Nb5C2 in C2/c, isolated Cl solute atom; r2SCAN; heat of solution of Cl on C's site 0.08 eV; heat of solution of Cl on C's site at saturation 2.29 eV; change of volume by one atom of Cl on C's site 9.2 Å³
Hf3Al3C5 in P63/mmc, isolated Cl solute atom; r2SCAN; heat of solution of Cl on C's site 1.33 eV; heat of solution of Cl on C's site at saturation 3.69 eV; change of volume by one atom of Cl on C's site 11.0 Å³
Ti2Mo2C3 in C2/m, dilute Cl solute; r2SCAN; heat of solution of Cl on C's site 1.52 eV; heat of solution of Cl on C's site at saturation 3.89 eV; change of volume by one atom of Cl on C's site 10.1 Å³
V12Al3C8 in P63/mcm, dilute Cl solute; r2SCAN; heat of solution of Cl on C's site 2.32 eV; heat of solution of Cl on C's site at saturation 4.79 eV; change of volume by one atom of Cl on C's site 10.4 Å³
Ta2VC2 in R-3m, isolated Cl solute atom; r2SCAN; heat of solution of Cl on C's site 2.36 eV; heat of solution of Cl on C's site at saturation 4.68 eV; change of volume by one atom of Cl on C's site 9.4 Å³